Calculated properties

Crystal; Space group; Case; Method; Result
(112̄0) rhombohedral GaBNSb surface; No. 160; 5.2 Å thick film; DFT-PBEsol; vacuum work function 4.55 eV
SrInAs; P3m1; -; SevenNet-l3i5 (machine-learned potential); heat of formation -0.64 eV atom⁻¹
Li2Zn2PAs; R3m; (11-20) surface, 8.3 Å film; PET-OMat-S (machine-learned potential); γ_surf 0.49 J/m2
ZrI2; Pmn21; sheet, 1 layer; r²SCAN+rVV10; "average nearest-neighbour interatomic distance 2.938 Å; vertical distance between the top and bottom atoms 4.410 Å; lattice parameter a 3.751 Å; lattice parameter b 6.873 Å"